{"formula": "rhombohedral AlGaO3", "sg": "R3c", "xc": "GGA-PBE", "energy of formation [eV per atom]": -2.38}
{"formula": "Zr2Si", "sg": "I4/mcm", "case": "(101) surface, 4.1 Å film", "xc": "GGA-PBEsol", "work function [eV]": 3.52}